Calculated properties

Task: estimate the HSE result for SrSb4 (space group #14).
Answer: computed Eg 0.81 eV

Task: estimate the HSE result for kesterite Cu2ZnGeS4 (space group I-4).
Answer: computed Eg 1.95 eV
Experiment gives it a band gap of 1.85 eV (kesterite, direct).

Q: What does GGA-PBEsol give for Ta3GaC2 (space group #194)?
A: The computed Eg is 0.00 eV.

Task: estimate the r2SCAN+rVV10 result for Ge2C (space group #20).
Answer: computed Eg 0.00 eV

Q: What does r²SCAN give for CrOs3 (space group Pmmn)?
A: The computed Eg is 0.00 eV.

Q: What does sX-LDA give for IrSnTe (space group P21/c)?
A: The computed Eg is 0.44 eV.

Q: What does ωB97X give for C6H10O6 (space group #5)?
A: The computed Eg is 11.62 eV.

Q: What does r²SCAN give for Y2Fe2In (space group Cmmm) (-0.8% biaxial strain in the (010) plane)?
A: The computed Eg is 0.00 eV.

Task: estimate the LDA result for NaCuSe (space group #67) (-1% biaxial strain in the (001) plane).
Answer: computed Eg 1.58 eV

Task: estimate the HSE result for In5GaSb6 (space group #21).
Answer: computed Eg 0.30 eV

Q: What does r²SCAN give for CdZn2O3 (space group P3m1) (+2.25% biaxial strain in the (10-10) plane, other dimensions held)?
A: The computed Eg is 0.16 eV.

Task: estimate the HSE result for Sn4Ge2Se3Te3 (space group P2/m) (+1% biaxial strain in the (001) plane).
Answer: computed Eg 0.00 eV

Q: What does TASK give for BaAgPO4 (space group #112)?
A: The computed Eg is 4.20 eV.

Q: What does HSE give for Be2Zn2STe3 (space group #25) (at 1 GPa)?
A: The computed Eg is 2.36 eV.

Task: estimate the r2SCAN+rVV10 result for 1T-VTe2 (+3% biaxial strain in the (0001) plane, other dimensions held).
Answer: computed Eg 0.00 eV

Q: What does LAK give for Mg4IrPtAl2 (space group #187)?
A: The computed Eg is 0.00 eV.